Calculated properties

DFT-HSE06 predicts that silicon on the aluminum site adjacent to a nitrogen self-interstitial in AlN (charge -1, spin 1/2, about C1 symmetry, nucleus: N with 1 Si at 1.82 Å and 3 Al at 1.89 to 1.90 Å, 1.82 Å from the atom with the most spin, mean of 2 alike) (remark: this charge is never the stable one) has a smallest-magnitude principal value of the ¹⁴N hyperfine tensor of 42.6 MHz, a ¹⁴N principal hyperfine coupling constant (middle by magnitude) of 42.8 MHz, a largest-magnitude principal value of the ¹⁴N hyperfine tensor of 52.0 MHz and a core contribution to A_iso(¹⁴N) of -2.16 MHz.
DFT-HSE06 gives magnesium on the boron site adjacent to magnesium on the boron site in c-BN (charge 0, spin 1, about C2v symmetry, nucleus: N with 4 B at 1.54 to 1.58 Å, 2.38 Å from the atom with the most spin, mean of 4 alike) (remark: probably depends on the cell's size) a smallest-magnitude principal value of the ¹⁴N hyperfine tensor of 0.46 MHz, a ¹⁴N principal hyperfine coupling constant (middle by magnitude) of 0.65 MHz, a largest-magnitude principal value of the ¹⁴N hyperfine tensor of 4.31 MHz and a core contribution to A_iso(¹⁴N) of -1.22 MHz.
DFT-HSE06 gives Sc on Ga's site next to a vacancy of N in wurtzite GaN (P63mc) (charge -1, spin 1, about Cs symmetry, nucleus: N with 4 Ga at 1.92 to 2.00 Å, 3.64 Å from the atom with the most spin, mean of 4 alike) (remark: the ground state is unsure) a smallest-magnitude principal value of the ¹⁴N hyperfine tensor of 15.0 MHz, a ¹⁴N principal hyperfine coupling constant (middle by magnitude) of 15.1 MHz, a largest-magnitude principal value of the ¹⁴N hyperfine tensor of 19.8 MHz and a core contribution to A_iso(¹⁴N) of -1.30 MHz.
DFT-HSE06 predicts that aluminum on the silicon site adjacent to phosphorus on the silicon site in sinoite (Si2N2O) (charge -1, spin 1/2, about C1 symmetry, nucleus: N with 1 P at 1.71 Å and 2 Si at 1.73 to 1.74 Å, 1.71 Å from the atom with the most spin) (remark: this charge is never the stable one) has a smallest-magnitude principal value of the ¹⁴N hyperfine tensor of 13.2 MHz, a ¹⁴N principal hyperfine coupling constant (middle by magnitude) of 13.4 MHz, a largest-magnitude principal value of the ¹⁴N hyperfine tensor of 17.6 MHz and a core contribution to A_iso(¹⁴N) of -0.84 MHz.